First-principles data

## AlCl* → Al* + Cl* step on the (110) surface of NiAl with mixed Al/Ni termination
harmonic transition-state theory on rev-vdW-DF2 results
remark: this method missed its lab check on barriers; the saddle has no imaginary mode on a rigid slab
log10 of the forward rate coefficient in s⁻¹ at 200 °C: 0.6
log10 of the forward rate coefficient in s⁻¹ at 300 °C: 2.6
log10 of the forward rate coefficient in s⁻¹ at 400 °C: 4.1
log10(k_rev/s⁻¹) at 300 °C, per site at unit coverages: 12.1
log10 of the reactive sticking coefficient at 300 °C: 0.0

## the aqueous cleavage of the Ge-O bond of GeH3-OH by H3PO4, 3 further explicit waters, etchant at 1 mol/L, associative path
ωB97M-V/SMD//B3LYP-D4 results
remark: this method missed its lab check; a structure keeps a stray imaginary mode
product complex (PC) electronic energy relative to infinitely separated reactants: -56.3 kJ mol⁻¹